Compound	Symmetry	Case	Method	Remark	Result
hexagonal MoWTe₂Se₂	P-6m2, hexagonal	substitutional Re impurity at the W site (Re_W), in the growth that favours it most	r2SCAN+rVV10 with HSE06 band edges	-	formation energy at the VBM for charge state +1 0.74 eV; formation energy at the VBM for charge state 0 1.42 eV; formation energy at the VBM for charge state -1 2.80 eV
orthorhombic Cu₃AsS₄	Pmn2₁, orthorhombic	S vacancy (V_S), site 4b at 0.25 0.66 0.37, in the growth that favours it most	r2SCAN with HSE06 band edges	further charges may be stable	formation energy at the VBM for charge state 0 0.98 eV
alpha-BeCl₂	Ibam, orthorhombic	substitutional S impurity at the Cl site (S_Cl), in the growth that favours it most	r2SCAN+rVV10 with HSE06 band edges	-	formation energy at the VBM for charge state +1 0.12 eV; formation energy at the VBM for charge state 0 1.49 eV; formation energy at the VBM for charge state -1 5.05 eV
rhombohedral Mg₄TeSe₃	R3m, rhombohedral	Se antisite on the Te site (Se_Te), in the growth that favours it most	r2SCAN+rVV10 with HSE06 band edges	-	formation energy at the VBM for charge state +1 0.15 eV; formation energy at the VBM for charge state 0 -0.09 eV
cubic Hg₃MgSe₄	P-43m, cubic	substitutional La impurity at the Hg site (La_Hg), in the growth that favours it most	r2SCAN+rVV10 with HSE06 band edges	-	formation energy at the VBM for charge state +1 0.45 eV; formation energy at the VBM for charge state 0 1.21 eV
orthorhombic VBiO₄	-	substitutional N impurity at the O site (N_O), site 8d at 0.15 0.31 0.04, in the growth that favours it most	r2SCAN with HSE06 band edges	-	formation energy at the VBM for charge state +3 -1.40 eV; formation energy at the VBM for charge state +2 -0.01 eV; formation energy at the VBM for charge state 0 3.53 eV; formation energy at the VBM for charge state -1 4.63 eV
monoclinic ZrO₂	P2₁/c, monoclinic	H in an interstitial position (Hᵢ), in the growth that favours it most	r2SCAN with HSE06 band edges	-	formation energy at the VBM for charge state +1 -1.91 eV; formation energy at the VBM for charge state -1 5.90 eV
27R-SiC	-	Si vacancy (V_Si), site 3a at 0 0 0.44, in the growth that favours it most	r2SCAN with HSE06 band edges	-	formation energy at the VBM for charge state +2 3.05 eV; formation energy at the VBM for charge state +1 4.38 eV; formation energy at the VBM for charge state -1 8.18 eV; formation energy at the VBM for charge state -2 10.66 eV; formation energy at the VBM for charge state -3 13.72 eV; formation energy at the VBM for charge state -4 17.27 eV
rhombohedral Ba₂NH	R-3m, rhombohedral	substitutional Na impurity at the Ba site (Na_Ba), in the growth that favours it most	r2SCAN with HSE06 band edges	further charges may be stable	formation energy at the VBM for charge state +2 -1.17 eV; formation energy at the VBM for charge state +1 0.02 eV; formation energy at the VBM for charge state 0 1.29 eV; formation energy at the VBM for charge state -1 2.04 eV
rhombohedral InCdPSe	R3m, rhombohedral	substitutional O impurity at the P site (O_P), in the growth that favours it most	r2SCAN+rVV10 with HSE06 band edges	-	formation energy at the VBM for charge state +1 0.80 eV; formation energy at the VBM for charge state 0 2.03 eV; formation energy at the VBM for charge state -1 3.58 eV
orthorhombic ZrHfO₄	Cmmm, orthorhombic	substitutional As impurity at the Zr site (As_Zr), in the growth that favours it most	r2SCAN with HSE06 band edges	-	formation energy at the VBM for charge state +1 -1.40 eV; formation energy at the VBM for charge state 0 1.80 eV; formation energy at the VBM for charge state -1 3.98 eV
LaY7O12	C2/c	Mg on La's site, in the growth that favours it most	r2SCAN with HSE06 band edges	-	formation energy at the VBM for charge state +1 1.74 eV; formation energy at the VBM for charge state 0 2.24 eV; formation energy at the VBM for charge state -1 3.33 eV